{"compound": "Cs4RbKBi2", "space_group": "P-6", "method": "DFT-PBEsol", "calculated energy band gap [eV]": 0.0}
{"compound": "Ni5AuCu4Bi2", "space_group": "Cm, no. 8", "method": "DFT-HSE06", "cell volume per atom [Å3/atom]": 14}
{"compound": "Zr2CrMnCo2", "space_group": "Cmcm", "system": "-1.5% biaxial strain in the (100) plane", "method": "SevenNet-l3i5 (machine-learned potential)", "total energy per atom referenced to zero strain [meV per atom]": 5.746, "half-trace of the in-plane stress tensor (compression negative) [GPa]": -4.378}
{"compound": "Cd4Sn4PNAs6", "space_group": "P1, no. 1", "method": "DFT-PBEsol", "cell volume per atom [Å3/atom]": 26}
{"compound": "C5H9I4Hg2NO2", "space_group": "P1, no. 1", "method": "rVV10", "remark": "without LO-TO splitting", "maximum zone-center phonon frequency (no LO-TO splitting) [cm-1]": 3235}
{"compound": "RbCl2", "space_group": "I4/mmm, no. 139", "system": "+3% biaxial strain in the (110) plane", "method": "DFT-PBEsol", "cell volume per atom [Å3/atom]": 36}
{"compound": "In2AlSb2As", "space_group": "Cm", "method": "DFT-r2SCAN", "cell volume per atom [Å3/atom]": 31}
{"compound": "Pb4CdS4Se", "space_group": "R3m, no. 160", "method": "DFT-r2SCAN", "hole effective mass (harmonic mean over directions) [m₀]": 0.248}
{"compound": "VTaMoMn", "space_group": "P4_2/mmc, no. 131", "method": "rVV10", "DOS within ~0.2 eV of E_F [states/eV per atom]": 0.688}
{"compound": "V3C", "space_group": "Pnma, no. 62", "method": "DFT-r2SCAN", "cell volume per atom [Å3/atom]": 11}
{"compound": "Ti2Rh", "space_group": "I4/mmm, no. 139", "method": "PET-OMat-S (machine-learned potential)", "cell volume per atom [Å3/atom]": 15}
{"compound": "Hf4Ni3", "space_group": "P6/mmm, no. 191", "system": "on the lattice of Ta4Ni3", "method": "DFT-PBEsol", "DOS within ~0.2 eV of E_F [states/eV per atom]": 0.626, "arithmetic mean of the Voigt and Reuss shear moduli [GPa]": 92.76, "VRH-averaged elastic modulus E [GPa]": 245.6, "elastic stiffness constant C11 [GPa]": 392.1, "elastic stiffness constant C12 [GPa]": 165.8, "elastic stiffness constant C13 [GPa]": 139.7}